compound, symmetry, system, functional, remark, "lowest principal value of the force dipole tensor at defect charge q = +1, Fermi level at the top of the valence band (positive when it dilates the crystal) [eV]", "elastic dipole tensor, middle principal component, q = +1, EF at VBM, positive if the defect expands the lattice [eV]", "largest elastic dipole eigenvalue at charge +1, Fermi energy at the valence-band maximum (positive if the lattice expands) [eV]"
HfSiO4, I41/amd, "B on Si's site next to interstitial H, in its lowest form at each charge", DFT-HSE06, the supercell may bias an open shell's anisotropy; not checked against measurements, -10.6, -9.5, 2.7